DFT results

CaCuO2 in Cmmm, No. 65, neutral Ca vacancy defect (Vac_Ca), 32-atom supercell, referenced to the pure elements by r²SCAN -> ΔE_f 7.85 eV
TiPt2S2Se4 in P-3m1, No. 164, neutral S vacancy defect (Vac_S), 36-atom supercell, referenced to the pure elements by rVV10 -> ΔE_f 2.37 eV
AgCu4F8 in C2/m, No. 12, neutral Ag-on-Cu antisite (Ag_Cu) (site 1 of 2), 26-atom supercell, referenced to the pure elements by BEEF-vdW (remark: doubtful: it includes the strain energy of another functional's geometry) -> ΔE_f 1.16 eV
MnFeSi2 in P4/mmm, No. 123, neutral Si-on-Fe antisite (Si_Fe), 32-atom supercell, referenced to the pure elements by DFT-LDA (remark: doubtful: it includes the strain energy of another functional's geometry) -> ΔE_f 2.80 eV
Ca4Ti4O11 in Pm, No. 6, neutral Ti vacancy defect (Vac_Ti) (5-fold site), 38-atom supercell, referenced to the pure elements by SOGGA11 (remark: doubtful: it includes the strain energy of another functional's geometry) -> ΔE_f 2.48 eV
WCo4NiSi9 in R3m, No. 160, neutral interstitial Ni (Ni_i), 45-atom supercell, referenced to the pure elements by MACE-MPA-0 (machine-learned potential) -> ΔE_f -0.28 eV
Pt5Cu in P4/mmm, No. 123, neutral Cu vacancy defect (Vac_Cu), platinum-rich, 24 atoms/cell by HSE (remark: doubtful: it includes the strain energy of another functional's geometry) -> ΔE_f 1.35 eV
FeCo3Ni3 in P63/m, No. 176, neutral Ni-on-Co antisite (Ni_Co), 28-atom supercell, referenced to the pure elements by MACE-MPA-0 (machine-learned potential) -> ΔE_f -0.03 eV
Na2LiTaS4 in P-42m, No. 111, neutral Li vacancy defect (Vac_Li), 32-atom supercell, referenced to the pure elements by r²SCAN -> ΔE_f 4.10 eV
In5Al2N2P5 in Imm2, No. 44, neutral P vacancy defect (Vac_P) (site 5 of 5), 28-atom supercell, referenced to the pure elements by PET-OMat-S (machine-learned potential) -> ΔE_f 1.60 eV
InGaAl5P7 in R3m, No. 160, neutral Al-on-P antisite (Al_P) (site 5 of 7), 42-atom supercell, referenced to the pure elements by SevenNet-0 (machine-learned potential) -> ΔE_f 2.52 eV
MgSnO2 in Aem2, No. 39, neutral F in an interstitial position (F_i), 32-atom supercell, referenced to the pure elements by rVV10 -> ΔE_f -1.95 eV
NaAgV2O4F4 in P2/c, No. 13, neutral Ag vacancy defect (Va_Ag), 48-atom supercell, referenced to the pure elements by r²SCAN -> ΔE_f 1.71 eV
Pt11Al5 in P2/m, neutral Pt vacancy (site 5 of 7), 32-atom cell, Pt-rich by HSE (remark: doubtful: it includes the strain energy of another functional's geometry) -> ΔE_f 2.14 eV
CsAg3F6 in P1, neutral F vacancy (site 5 of 6), 30-atom cell, from the pure elements by GGA-PBEsol -> ΔE_f 2.11 eV
AgAuSn in F-43m, No. 216, neutral Sn-on-Ag antisite (Sn_Ag), 24-atom supercell, referenced to the pure elements by GGA-PBEsol -> ΔE_f -0.45 eV
Ti6PdIn in Pm-3, No. 200, neutral In vacancy defect (Vac_In), 32-atom supercell, referenced to the pure elements by GGA-PBEsol -> ΔE_f 3.41 eV
V12MnAl3 in Pmmm, No. 47, neutral vanadium vacancy defect (Va_V) (site 2 of 5), 32-atom supercell, referenced to the pure elements by HSE (remark: doubtful: it includes the strain energy of another functional's geometry) -> ΔE_f 2.28 eV
Sc2Ag3 in I4/mmm, No. 139, neutral N in an interstitial position (N_i), scandium-rich, 25 atoms/cell by DFT-LDA (remark: doubtful: it includes the strain energy of another functional's geometry) -> ΔE_f -2.77 eV
Mg4Zn3O7 in R3, No. 146, neutral O vacancy defect (Vac_O) (site 2 of 3), 28-atom supercell, referenced to the pure elements by HSE (remark: doubtful: it includes the strain energy of another functional's geometry) -> ΔE_f 5.44 eV
ordered Cd0.75Zn0.25S0.5Te0.5 in P3m1, No. 156, neutral Zn vacancy defect (Vac_Zn), 32-atom supercell, referenced to the pure elements by r²SCAN -> ΔE_f 2.87 eV
K2TlSbCl6 in R3, neutral K vacancy (site 2 of 2), 30-atom cell, from the pure elements by BLYP -> ΔE_f 4.77 eV
Cd5ZnS2Te4 in P1, No. 1, neutral O in an interstitial position (O_i), 24-atom supercell, referenced to the pure elements by r²SCAN -> ΔE_f -0.53 eV
NbMo2Se2Te4 in P3m1, No. 156, neutral Te vacancy defect (Vac_Te) (site 3 of 4), 36-atom supercell, referenced to the pure elements by HSE (remark: doubtful: it includes the strain energy of another functional's geometry) -> ΔE_f 2.70 eV